Computed values

compound  space group  case  functional  G [GPa]  Young's modulus [GPa]
TaZrGdB6  P63/mmc, hexagonal  -  r2SCAN  212  487
Sc3Si5  P-62m, hexagonal  -  r2SCAN  78.9  188
Sn3PtCo2Ta3  Imm2, orthorhombic  -  r2SCAN  79  207
WTa3HoC5  R3m, rhombohedral  nonmagnetic calculation  PBE  189  463
GdAu4Si2  Cmmm  -  PBE  31.2  86
CuIrB  Fdd2, orthorhombic  -  PBE  68  183
PaRbS3  Pm-3m, cubic  -  r2SCAN+rVV10  34  88
AlLi3N2  I-42d, tetragonal  -  r2SCAN  103.2  237
Au7Pd2Sc3  P4/mmm, tetragonal  nonmagnetic calculation  r2SCAN  14  40
Ti3Cd5B4  P-6m2  -  r2SCAN  76  187
Zr2TiBi3  P63/mmc  -  r2SCAN  39  102
GdAl2Si2  P-3m1  -  PBE  40.1  102
CuSiO3  Pmma, orthorhombic  -  r2SCAN  28  69
Th3CoIr2Ga3  P-62m  no spin  r2SCAN  48  130
InCa  Pm-3m, cubic  -  r2SCAN  20.5  52
PdInGa  P4/nmm  -  r2SCAN  17  48
NaBO2  I-42d, tetragonal  -  r2SCAN  98  244
VTiO4  Pmc21, orthorhombic  -  r2SCAN+U  59  146
MoVTi2C4  I4/mmm, tetragonal  -  r2SCAN  215  521
Co2LuSi2  I4/mmm, tetragonal  -  PBE  95.1  237
Tl2Ca2O5  Cmcm  -  r2SCAN  43  114
GaZnGd  P63mc, hexagonal  -  r2SCAN  60  143
CuLaOSe  P4/nmm, tetragonal  -  r2SCAN+rVV10  36  94
W2Ta  Fmmm, orthorhombic  -  r2SCAN  111  295
Mn5Mg2Na5O14  Cmcm, orthorhombic  -  r2SCAN+rVV10  56  142
FeBe2LiO4  R-3m, rhombohedral  -  r2SCAN+U  108  266
BeNiV  Pnma, orthorhombic  -  r2SCAN  96  248
In5CoY  P4/mmm, tetragonal  -  r2SCAN  40  103
Ti3La2Tl2O10  C2/m, monoclinic  -  r2SCAN  28  73
Nb2La2As2O3  I4/mmm, tetragonal  -  r2SCAN  56.2  142
LaCo3B2  Cmcm  -  r2SCAN  81  202
BaB2Se6  Cmce, orthorhombic  -  r2SCAN  12  31